Calculated properties

We ran HSE06 on Rh incorporated on the In sublattice (RhIn) in cubic InP (#216) (net spin 2 μB at charge 0 and 3 μB at charge -1) (remark: the spin is unsure) and found that its mass-weighted displacement ΔQ between the charge states (0/-1) is 2.51 amu^½ Å and its largest displacement of an atom between the charge states (0/-1) is 0.13 Å.
We ran transition-state theory on r2SCAN+rVV10 on the reaction Si-O + HCl → Si-Cl + H-O of one molecule with one Si-O bond in amorphous Si4O5N2 (at one 1.61 Å bond picked as typical, with the attacked Si bonded to 2 O and 2 N, and the leaving O to 2 Si at an angle of 167° to the bond) (remark: not checked against measurements; a learned potential made the glass; may be several orders of magnitude too high; the highest of 2 saddles; a higher saddle may lie on the way; no tunnelling or back reaction) and found that its log10 of the rate constant in s⁻¹ (once the molecule is beside the bond, 25 °C) is -4.3 and its log10 of the rate per bond in s⁻¹ (in equilibrium with the gas at 1 bar, 25 °C) is -20.8.
We ran r2SCAN on an O atom (bonded to 3 Ga; 3.24 Å from the defect) at an O vacancy (charge +2; the missing O was bonded to 2 In, 1 Ga and 1 Zn; nearest metals In at 2.0 Å, Zn at 2.0 Å, In at 2.4 Å, Ga at 2.6 Å and Ga at 3.6 Å) in amorphous InGaZnO_x (In/Ga/Zn molar ratio 2/3/1) (remark: such values missed their lab check; a learned potential made the glass) and found that its quadrupole coupling C_Q of ¹⁷O is 5.53 MHz and its field-gradient asymmetry η is 0.21.
When Gd incorporated on the Al sublattice (GdAl) in ordered AlSb₀.₁₂₅As₀.₈₇₅ (#216) (an ordered alloy, on the 16e site with 4 As neighbours at a mean 2.48 Å) is calculated with r2SCAN with HSE06 band edges, the only stable charge is 0.00 e.
We ran DD-PBE0 on HSE06 geometries on an Al–H defect pair (Al_Hf–Hᵢ) in ordered Hf₀.₅Zr₀.₅O₂ (#7) (polar orthorhombic phase, Hf and Zr in alternate (001) planes, charge -1, spin 1/2, about C1 symmetry, nucleus: O with 2 Hf at 2.13 to 2.26 Å and 2 Zr at 2.15 to 2.21 Å, 2.21 Å from the atom with the most spin) (remark: this charge is never the stable one; the sign means little, as η is near 1) and found that its quadrupole coupling eQVzz/h of ¹⁷O is 1.06 MHz.
We ran LDA on a perovskite-type CaTiO₃/CaHfO₃ superlattice with (111) interfaces (2 and 2 cation planes in turn, stress-free, space group Pc, pseudocubic axes a ≤ b ≤ c) (remark: not checked against measurements) and found that its mean polar displacement of Ti along a is 0.018 Å, its mean polar displacement of Ti along b is 0.007 Å, its mean polar displacement of Ti along c is 0.007 Å and its ionic polarization from formal charges is 0.4 μC/cm².
When [TiO(C₂H₄NO₂)₂(OH)]− in water (distorted octahedral, singlet, ligand bound by 2 amine N and 2 carboxyl O; ligand, in any protonation state: glycinate) is calculated with ωB97M-V/SMD//B3LYP-D4 with no outer waters, the intrinsic atomic orbital charge on Ti is 1.34 e, the mean intrinsic atomic orbital charge per glycinate ligand is -0.54 e, the intrinsic atomic orbital charge on the hydroxide ligand is -0.49 e, the intrinsic atomic orbital charge on the oxo ligand is -0.76 e and the intrinsic atomic orbital charge on the most positive H is 0.392 e.
When an extra B atom in amorphous TiN (in one cell, at the highest saddle of the easiest endless path, with nearby atoms N 1.43, Ti 2.33, Ti 2.36, Ti 2.38, Ti 2.38, Ti 2.76, Ti 2.84 Å away, without zero-point energy) is calculated with r2SCAN (remark: not checked against measurements; the glass itself settled at a site, which makes this unsure; a most stable site has a host atom moved to another place, and a lower one may have been missed; an unconverged hop may be higher; for H in metallic glasses such barriers are mostly above the measured ones; a learned potential made the glass), the activation energy of diffusion is 2.32 eV.
When Ca on Ga's site in wurtzite GaN (P63mc) (charge 0, spin 1/2, about Cs symmetry, nucleus: Ca with 4 N at 2.20 to 2.26 Å, part of the defect, 2.26 Å from the atom with the most spin) is calculated with r2SCAN on HSE06 geometries, the quadrupole coupling eQVzz/h of ⁴³Ca is -2.86 MHz and the net spin on the atom (in its Voronoi cell) is 0.037 electrons.
We ran RPBE on r2SCAN+rVV10 geometries on a zero-bias junction of FE HfO₂(001) (Pca2_1) with Hf-terminated HfN(111) on both sides (8 cation planes thick, rock-salt HfN strained to fit the film, abrupt single-domain model, polarization counted from cubic fluorite) (remark: the same calculation in HSE06 missed its lab check; the electrode is strained by up to 5.8%) and found that its electron barrier (interface that the polarization points away from) is 1.02 eV, its electron barrier (interface that the polarization points toward) is 1.74 eV, its hole barrier (interface that the polarization points away from) is 3.57 eV and its hole barrier (interface that the polarization points toward) is 2.86 eV.
We ran r2SCAN on r2SCAN+rVV10 geometries on a surface Si atom (bonded to F and 3 O, and to N of the adsorbate; 0.9 Å below the adsorbate-free surface's top heavy atom) beside intact adsorbed NMe3 on amorphous SiO2 with 4.1 F per nm² (coverage 0.69 per nm²) (remark: one small patch, and a learned potential made the glass; the surface is metastable, as it has a lower form) and found that its Bader charge of Si (ground state) is 3.22 e and its Bader charge of Si (with the core hole, counting its charge) is 3.34 e.
We ran RPBE on Fe_3 on bare β-Mo₂N-type tetragonal W₂N(001) (lowest form found, including any reaction with the surface) (remark: the same calculation in r2SCAN+rVV10 missed its lab check; it reacts with the surface, and a lower structure may well be missing; its magnetic state differs between methods; the surface is metastable, as it has a lower form) and found that its binding energy per atom against isolated adatoms (positive if bound) is 0.06 eV, its energy per atom relative to the bulk metal is -0.11 eV and its binding energy per atom against free atoms (positive if bound) is 4.38 eV.
We ran r2SCAN+rVV10 on O diffusion along the metastable form of the coincidence interface of Mo(110) with two sheets of graphene (matched at 16:22 surface cells, rotated by 6.2°, graphene strained by -0.1% and -2.6%) (remark: the same calculation in r2SCAN missed its lab check; an idealized interface; some host atoms leave their sites in the lowest form; the clean interface may be only metastable) and found that its energy of the interstitial O above the most stable state of O there is 0.00 eV.
When a neutral Bi atom on As's site in clean GaAs(001)-β2(2×4) (2.55 nm² cell) is calculated with rev-vdW-DF2//r2SCAN+rVV10 (remark: r2SCAN+rVV10 missed its lab check), the segregation energy from the seventh atomic layer to the top atomic layer (negative if favourable) is -0.99 eV, the segregation energy from the seventh atomic layer to the third atomic layer (a fourfold site) (negative if favourable) is -0.40 eV, the segregation energy from the seventh atomic layer to the third atomic layer (a threefold site next to one anion) (negative if favourable) is -0.98 eV and the segregation energy from the seventh atomic layer to the fifth atomic layer (negative if favourable) is -0.19 eV.
When an O atom (bonded to 4 In; 3.38 Å from the defect) at interstitial H (charge -1; as a hydroxyl; nearest metals In at 2.7 Å, In at 2.8 Å, Zn at 2.9 Å, In at 3.2 Å and In at 3.3 Å) in amorphous InGaZnO_x (In/Ga/Zn molar ratio 10/1/1) is calculated with r2SCAN (remark: such values missed their lab check; a learned potential made the glass; it may ionize in a larger cell; metals trap two of the electrons, and in HSE06 such forms are almost never as stable as charge +1), the quadrupole coupling C_Q of ¹⁷O is -2.25 MHz and the field-gradient asymmetry η is 0.89.
When O atom adsorbed on the Al-terminated Ni₂Al₃(101̄1) surface is calculated with optB88-vdW//rev-vdW-DF2 (remark: the same calculation in rev-vdW-DF2 missed its lab check), the formation energy (against H2O(g) and H2(g)) is -2.34 eV.
We ran r2SCAN+rVV10 on a wurtzite Al₀.₈₆Sc₀.₁₄N(0001) film sandwiched between N-terminated NbN(111) electrodes under short-circuit conditions (8 cation planes thick, ordered alloy with zigzag chains of the rarer cation, rock-salt NbN strained to fit the film, single domain) (remark: not checked against measurements) and found that its mean out-of-plane polar cation-anion offset in the bulk is 0.56 Å.
We ran HSE06 at r2SCAN's lattice on P on Si's site next to S on C's site in 4H-SiC (P63mc) (4H polytype, charge +1, Cs symmetry) and found that its mean distance from P to 3 C neighbours (for the defect's P) is 1.806 Å.
We ran PBE0-D3(BJ)/SMD//B3LYP-D4 on the aqueous cleavage of the Sc-O bond of ScCl2(H2O)-OSc(OH)2(H2O) (a cluster model of Sc2O3) by HCl (3 further explicit waters, etchant at 1 mol/L, its parts already together, an alternative to the lowest path found, a path on which the metal first binds the new group) (remark: this method missed its lab check; the metal has fewer neighbors than in many solids, so may react far more easily than its film; the metal may hold too few waters; ωB97M-V's barriers on metals are below measured ones; forms with a further bridge, which can be much lower, were left out) and found that its Gibbs energy barrier at 25 °C (largest rise from the reactants or any minimum reached first) is 53.1 kJ/mol.
When an O atom (in C4H13HfN2O; bonded to H and Hf; accepting an H bond from O) of the adsorbed product of the step O-Hf(NMe2)3* + H2O → O-Hf(NMe2)2(OH)* + HNMe2 (earlier: Hf(NMe2)4 binds at O-H and loses NMe2 as HNMe2) on hydroxylated h-La₂O₃(0001) with 10.0 OH nm⁻² (coverage 0.83 per nm²) is calculated with r2SCAN ΔSCF on r2SCAN+rVV10 geometries (remark: its lab check passed, but had no case like this; one of several forms of this termination; the surface is metastable, as it has a lower form; the product may have lower forms; a little less sure, as it converged slowly), the core-level O 1s binding energy (from the vacuum level of the adsorbate-free surface, calibrated to one measured line) is 534.38 eV.
We ran HSE06 (relaxed in HSE06) on interstitial H in amorphous In-W-Zn oxide (In:W:Zn = 3:1:2) (155-atom sample no. 6, Fermi level at the conduction band minimum, against ½H2) (remark: a learned potential made the glass; not checked against measurements; corrected for the glass's own relaxation) and found that its formation energy at the most stable site (charge +1) is -0.57 eV.
When a surface Zn atom (bonded to 3 O, and to N of the adsorbate; 1.4 Å below the adsorbate-free surface's top heavy atom; one of 2 alike) beside intact adsorbed N2H4 on hydroxylated (0001) slab of wurtzite ZnO (bridging OH: 5.6 nm⁻²) (coverage 0.92 per nm²) is calculated with r2SCAN on r2SCAN+rVV10 geometries (remark: the slab has an unscreened polarization field; a bond of the surface opens), the Bader charge of Zn (ground state) is 1.25 e and the Bader charge of Zn (with the core hole, counting its charge) is 1.83 e.
We ran B2GP-PLYP-D3(BJ)//ωB97X-D3(BJ) on the gas-phase dissociative electron attachment e⁻ + PdCpH → PdH⁻ + Cp (remark: not checked against measurements) and found that its thermochemical threshold energy at 0 K is 0.98 eV.
We ran r2SCAN on an Al–Na defect pair (AlZn–NaZn) in sphalerite (ZnS) (charge 0, atom: S with 1 Al at 2.22 Å, 2 Zn at 2.34 Å and 1 Na at 2.58 Å, 2.2 Å from the defect) and found that its Bader charge of S (ground state) is -1.26 e and its change in the Bader charge of S (from the perfect crystal) is -0.32 e.